Compound	System	Theory	Remark	Result
Si(110) covered with hydrogen except at the reacting site	band of the Ge-P stretch of PH2 bonded to Ge (one mode per cell) at the reacting site after the step PH3(g) → PH2* + H* (at two bonded surface atoms (bare Ge and bare Ge)), 1.3 nm² cell	PBEsol	not checked against measurements; the product may have lower forms; rough, from few k-points	sum of the two in-plane components of the infrared intensity per cell 0.7 km/mol
bare Mo(110)	band of the C-H stretch of CH bonded to two C and Mo (one mode per cell) at the reacting site before the step C5H5* + H* → CpH (earlier: CpH dissociates at a bond to H), 1.1 nm² cell	rev-vdW-DF2	not checked against measurements	IR intensity per cell with the field normal to the surface 0.0 km/mol
amorphous SiO2 with 4.1 OH per nm²	band of the bend of CH bonded to two C and Hf (the 6th highest in wavenumber of 6 such; 3 modes per cell) at the reacting site before the step O-H* + (O)2Hf(C5H5)(NMe2)* → (O)3Hf(C5H5)* + HNMe2 (earlier: HfCp(NMe2)3 binds at O-H and loses NMe2 as HNMe2, then the grafted group loses NMe2 as HNMe2 to another O-H), 1.5 nm² cell	r2SCAN+rVV10	not checked against measurements; one small patch, and a learned potential made the glass	IR intensity per cell with the field normal to the surface 130 km/mol
amorphous InGaZnO4 with 6.9 OH/nm²	band of the Ga-O stretch of O bonded to Ga and Zn (mixed with the motion of the slab's own bonds; Zn-O stretch of O bonded to Ga and Zn; one mode per cell) at the reacting site after the step O-H* + O-ZnEt* → (O)2Zn* + C2H6 (earlier: ZnEt2 binds at O-H and loses Et as C2H6), 1.2 nm² cell	rev-vdW-DF2	not checked against measurements; one small patch, and a learned potential made the glass; the product may have lower forms	IR intensity per cell with the field normal to the surface 22 km/mol
(001) facet of monoclinic HfO2 hydroxylated to 7.6 bridging OH sites per nm²	band of the O-H stretch of hydrogen-bonded OH bonded to two Hf (the higher in wavenumber of 2 such; one mode per cell) at the reacting site before the step O-H* + O-HfCl3* → (O)2HfCl2* + HCl (earlier: HfCl4 binds at O-H and loses Cl as HCl; one surface proton had also moved), 1.1 nm² cell	r2SCAN+rVV10	not checked against measurements	IR intensity per cell with the field normal to the surface 4.5 km/mol
β-phase Si3N4 (0001) surface with areal densities of 6.0 NH2/nm² and 6.0 NH/nm²	band of the symmetric N-H stretch of weakly hydrogen-bonded NH2 bonded to Si (5 modes per cell) at the reacting site before the step N-MoF5* + NH3 → N-MoF4(NH2)* + HF (earlier: MoF6 binds at N-H and loses F as HF; one surface proton had also moved), 1.5 nm² cell	rev-vdW-DF2	not checked against measurements	IR intensity per cell with the field normal to the surface 30 km/mol
clean Ru(0001)	band of the symmetric C-H stretch of CH3 bonded to O (one mode per cell) at the reacting site before the step OMe* → O* + CH3* (earlier: OMe is adsorbed alone), 1.0 nm² cell	PBEsol	not checked against measurements	IR intensity per cell with the field normal to the surface 18 km/mol